| Crystal | Space group | Functional | Remark | ΔH_mix relative to BaZn2Si2O7 (Cmcm) and BaZn2Ge2O7 (Cmcm) [meV/atom] |
|---|---|---|---|---|
| Zn2BaSiGeO7 | P21/m | HSE06 | doubtful: it includes the strain energy of another functional's geometry | 0.138 |